ωB97M-V without VV10//ωB97X-D3(BJ) run on gaseous W(O)H, name: hydridooxotungsten finished: permanent dipole moment (PDM) = 2.65 D
RPBE-D3//r²SCAN+rVV10 run on SiMe3(NEt2) adsorbed on bare α-MoO3(010), undissociated, 0.77 molecules/nm² (remark: not checked against measurements; the gap nearly closes, so it's sensitive to the cell and method; at best metastable, as a reacted form is lower in r2SCAN+rVV10) finished: ΔE_ads (negative means binding) = -0.91 eV
r²SCAN run on TiSi2 (Fddd), rhodium interstitial finished: net Bader charge of rhodium = -2.43 e, local magnetic moment on Rh = 0.0 Bohr magnetons, V_rel = 25.6 Å3, minimum Rh-Si distance = 2.19 Å, minimum Rh-Ti distance = 2.61 Å
LAK on r²SCAN geometries run on InGaZnO4 in the amorphous state, O atom (bonded to 2 Ga and 1 Zn; 3.30 Å from the defect) at interstitial H (charge +1; as a hydroxyl; nearest metals Zn at 2.2 Å, Zn at 2.4 Å, In at 2.5 Å, Ga at 2.7 Å and Ga at 2.8 Å) (remark: such values missed their lab check; a learned potential made the glass) finished: C_Q(¹⁷O) = 6.01 MHz
HSE06 (partly with r²SCAN force constants) + T-matrix and Boltzmann transport run on beta-Ga2O3 (C2/m), boron substituting for gallium, tetrahedral Ga site, neutral, B relaxed off the site, 1e20 defects/cm³, 300 K, relaxation-time approximation (remark: the same calculation in r2SCAN missed its lab check) finished: 50% accumulation frequency of the lattice thermal conductivity = 2.1 THz, mean free path below which phonons carry 50% of the heat = 72 nm
r²SCAN run on Cl substituting for Si at the coincidence interface of B20 CoSi(001) with Ta-terminated WC-type TaN(0001), substitution at the most compressed Si site, coverage one solute per 1.54 nm², 8 and 21 surface cells matched, relative rotation 0°, TaN strained -0.5% and -1.5% (remark: not checked against measurements; an idealized interface, with no sites tried inside the TaN; the host has moments that may be an artifact; the interface was relaxed in a higher electronic state) finished: segregation energy relative to a substitutional site in bulk CoSi (negative = favorable segregation) = -0.52 eV
transition-state theory on HSE06-D3(BJ)//r²SCAN+rVV10 (no better than guessing on published processes) run on chlorine-terminated silicon (100) (2×1, one chlorine per dimer atom) compared to amorphous SiO2 with 4.1 OH groups per square nanometer, initial uptake of SnCl4 with no inhibitor, at 10 Pa precursor (remark: r2SCAN+rVV10 missed its lab check on sticking probabilities; first steps on ideal surfaces, not a film's selectivity; one patch of a glass that a learned potential made; the limits are for a further step that takes 1 s or no time; the slab has a lower form; this approach missed its lab check on selectivity; uptake on Cl-terminated Si may be too low; uptake on SiO2 may be too low) finished: lower limit on log10 of the uptake rate on Cl-terminated Si normalized to that on SiO2 at 250 °C = -24.1, lower limit on log10 of the uptake rate on Cl-terminated Si normalized to that on SiO2 at 400 °C = -21.4, lower limit on log10 of the uptake rate on Cl-terminated Si normalized to that on SiO2 at 550 °C = -19.7, log10 uptake rate ratio (Cl-terminated Si/SiO2, 250 °C, upper bound) = -19.3, log10 uptake rate ratio (Cl-terminated Si/SiO2, 400 °C, upper bound) = -14.7, log10 uptake rate ratio (Cl-terminated Si/SiO2, 550 °C, upper bound) = -11.9
r²SCAN on r²SCAN+rVV10 geometries run on TiN(111), with a full layer of O in the places of the next N, and H on one O in three, reacted hexafluorobutadiene (split into C4HF5 (with H from the slab, with no bond to the surface) and HF (with H from the slab, with no bond to the surface)), coverage 1.08 per nm² (remark: an idealized termination; other products may be lower) finished: work function of the adsorbate-covered surface = 5.53 eV
LAK + Landauer transport run on C11b WSi2(110)/C11b WSi2(110) contact with 7 atomic layers of Ta-terminated B1 TaN(111) inserted at the interface, bottom layer first, near-coincidence cell with 3, 7 and 3 surface unit cells, strain no more than 3.4%, twist angles between neighbouring crystals' close-packed directions θ1 = 19°, θ2 = 19° (remark: the same calculation in r2SCAN missed its lab check on sharp joins of pure metals; an idealized interface; sensitive to the cell, as the crystal has few channels; a lower structure may exist) finished: resistance-area product = 16.0 fΩ m², R̄ = 67.5 %, Landauer G/A = 0.04218 ×10¹⁵ S/m²
GGA-PBEsol run on MgO with the sodium chloride structure, (111) film clamped to the lattice of NbN, space group R-3m, pseudocubic axes a ≤ b ≤ c (remark: not checked against measurements) finished: lattice parameter a = 4.305 Å, b-axis lattice constant = 4.305 Å, c = 4.305 Å, volume per formula unit = 19.91 Å3, largest deviation of α, β or γ from 90° = 2.0 degrees
rev-vdW-DF2 run on AbC BcA stacking configuration of the parallel SnSe2-on-ZrSe2 bilayer, site order bottom to top, uppercase = anion, coherently strained layers (remark: not checked against measurements; sensitive to the choice of valence shells) finished: E − E(AbC AbC) = 23.89 meV per unit cell, van der Waals gap (distance between facing atomic planes) = 3.088 Å
LAK + Boltzmann transport run on clean Al-terminated Ru2Al3(001) surface (Os2Al3-type structure), cut leaving the top layer 1.51 Å over a (Ru) layer, smallest surface repeat unit (remark: the same calculation in r2SCAN missed its lab check on pure metals) finished: 1 − p, with p the Fuchs specularity parameter (0 for specular reflection) = 0.004, one surface's contribution to (ρ − ρ0)d in a thick film = 0.07 μΩ cm nm, fraction of drift momentum lost in electron scattering, 1 - p, before relaxation (0 if specular) = 0.003, surface-scattering contribution to the resistivity–thickness product per surface, thick-film limit, for fully diffuse scattering (p = 0) = 17.52 μΩ cm nm
rev-vdW-DF2 with HSE06 band edges run on C (Fd-3m), Cl on C's site, with the pure elements as reservoirs (remark: not checked against measurements) finished: midgap formation energy = 14.58 eV, q minimizing the formation energy E_f(q) at EF = Eg/2 above the VBM = 0.00 e
transition-state theory on HSE06-D3(BJ)//r²SCAN+rVV10 run on a-Al2O3 with an OH site density of 7.2 sites/nm², reaction MoCl5 → MoCl4* + Cl* at a full inhibitor layer of hexanethiol (bound by HexSH + OH* → C6H13S* + H2O; 4.5 per nm²), cell footprint 1.11 nm², gas pressure set to 10 Pa (remark: not checked against measurements; a higher saddle may lie on the way; a surface atom is drawn up, over an unknown barrier; an unconfirmed saddle; its electronic state is in doubt; one patch of a glass that a learned potential made; the slab has a lower form; with estimated vibrations) finished: log10 of the rate constant from the adsorbed state in s⁻¹ at 400 °C = -1.3
transition-state theory on rev-vdW-DF2//r²SCAN+rVV10 run on clean Si(001)-(2×1) with one P atom in the nearest equivalent top-layer site not bonded to the reaction site, reaction AsH3(g) → AsH2* + H* (dissociative adsorption) at the two atoms of one dimer (bare Si and bare Si), surface cell area 2.36 nm² (remark: r2SCAN+rVV10 missed its lab check on barriers; the adsorbed state is at another site) finished: log10 k_ads→TS (k in s⁻¹) at 400 °C = 8.5, log10 k_ads→TS (k in s⁻¹) at 600 °C = 9.5, log10 k_ads→TS (k in s⁻¹) at 800 °C = 10.1, log10 k_ads→TS (k in s⁻¹) at 1000 °C = 10.5
rev-vdW-DF2//r²SCAN+rVV10 run on clean Si0.5Ge0.5(001)-(2×1), coherently strained to the Si lattice constant (−2.0%), reaction SiH4(g) → SiH3* + H* (dissociative adsorption; SiH3 goes to the Si atom and H to the Ge atom) at the two atoms of one dimer (bare Si and bare Ge), surface cell area 2.36 nm² (remark: r2SCAN+rVV10 missed its lab check on barriers; one random arrangement of the alloy) finished: activation energy from the adsorbed state = 0.58 eV, relative energy of the transition state (zero = separated reactants) = 0.30 eV, reverse barrier height Eb,rev = 1.88 eV, Ea,overall (largest energy increase from any state to a later one) = 0.58 eV
HSE06 on r²SCAN geometries run on extra Cu atom in low-density amorphous SiO2, Fermi level at the middle of the band gap (remark: not checked against measurements; the glass is a bond-switching model) finished: most stable charge state = 1 e
LAK on r²SCAN geometries run on amorphous multicomponent oxide with In, Ga and Zn cations in a mole ratio of 3:1:2, O atom (bonded to 1 In, 1 Ga and 2 Zn; 2.90 Å from the defect) at an O vacancy holding one H (charge +1; as H on metal; the missing O was bonded to 2 In and 1 Ga; nearest metals Ga at 1.8 Å, In at 2.2 Å, In at 2.4 Å, Ga at 3.4 Å and Zn at 3.5 Å) (remark: such values missed their lab check; a learned potential made the glass) finished: C_Q(¹⁷O) = -2.72 MHz
HSE06 ΔSCF on r²SCAN+rVV10 geometries run on silanol-terminated SiO2 (α-cristobalite, (101) face) with 4.9 single ≡Si–OH sites per nm², C atom (in C3H8Si; bonded to 2 H and Si) of the adsorbed product of the step O-SiMe3* + H → O-SiMe2(CH2)* + H2 (earlier: SiMe3(NMe2) binds at O-H and loses NMe2 as HNMe2), at a coverage of 0.61/nm² (remark: its lab check passed, but had no case like this; the product may have lower forms; less sure, as electrons probably drifted into a level that the hole pulls down; about the mean of a spin-split line) finished: C 1s binding energy (referenced to the vacuum level of the adsorbate-free surface, calibrated to one measured line) = 290.43 eV
rev-vdW-DF2 run on (0001) face of beta-Si3N4 carrying 6.0 NH2 sites and 6.0 NH sites per nm², band of the symmetric C-H stretch of CH3 bonded to N (one mode per cell) at the reacting site after the step N-H* + SiMe2(NMe2)2 → N-SiMe(NMe2)2* + CH4, 1.5 nm² supercell (remark: not checked against measurements; the product may have lower forms) finished: infrared band strength per cell for out-of-plane polarisation = 40 km/mol
GGA-PBEsol run on fluorite-type NiSi2, magnesium substituting for nickel (remark: not checked against measurements) finished: elastic dipole P, with Pij = P δij (positive for expansion of the host) = 17.0 eV
ωB97X-D3(BJ) run on gaseous InH3(PMe3)⁺, doublet, in loosely held pieces, cation of: trihydrido(trimethylphosphine)indium finished: ZPE correction = 3.629 eV
RPBE on rescaled r²SCAN geometries run on Al3Sc (Pm-3m), unsupported nanowire of diameter 0.78 nm with its axis along [110], made, longitudinal transport at 300 K, one 16-atom Al12Sc4 unit per period (remark: not checked against measurements; functionals differ widely on its moments; its moments gain little, and may vanish with more k-points) finished: conductance in the ballistic limit = 4.54 G₀, ballistic conductance per unit area = 0.727 ×10¹⁵ S/m², per-area ballistic conductance ratio (G/A)/(G/A)_bulk = 1.30, σ/σ_bulk in the constant relaxation time approximation with τ = τ_bulk = 0.590
LDA on r²SCAN+rVV10 geometries run on 180° wall with an (100) wall plane in the polar o-phase (Pca2_1) of HfO2, tetragonal pattern retained, polar layers in registry, +2% biaxial strain perpendicular to the polar axis (remark: not checked against measurements) finished: areal energy density of the domain wall = 232.7 mJ/m², domain-wall migration barrier for a one-step shift of the whole wall, with O staying in its cation tetrahedron = 146.0 mJ/m²